According to r2SCAN meta-GGA, an H atom (neighbours Zn at 1.73 Å (which has 4 O), In at 1.84 Å (5 O); nearest O at 2.42 and 2.50 Å) at an O vacancy with one H 2.3 Å away (charge 0; as H on metal; the missing O was bonded to 2 In and 1 Ga; the metals nearest to the vacant site are Ga at 1.6 Å, In at 1.9 Å, In at 3.3 Å, In at 3.4 Å and Ga at 3.6 Å) in amorphous 2:3:1 indium-gallium-zinc oxide (remark: a learned potential made the glass; this form is never the stable one in HSE06) has an integrated s spin density within the atom's PAW sphere of 0.011 electrons.
At the r2SCAN meta-GGA level, an In atom (neighbours O at 2.03, 2.03, 2.13, 2.27 and 2.35 Å; nearest metal Zn at 3.08 Å; 3.29 Å from the defect) at an O vacancy holding one H (charge 0; as H on metal; the missing O was bonded to 2 In and 1 Ga; nearest metals Ga at 2.0 Å, In at 2.3 Å, In at 2.9 Å, Ga at 3.0 Å and In at 3.5 Å) in a-InGaZnO4 at a low density of 5.24 g/cm³ (remark: a learned potential made the glass; it may ionize in a larger cell; this form is never the stable one in HSE06) shows an integrated s spin density within the atom's PAW sphere of 0.012 electrons, a p-projected spin density integrated over the atomic PAW sphere of 0.004 electrons and a local d spin magnetization in the PAW sphere of 0.002 electrons.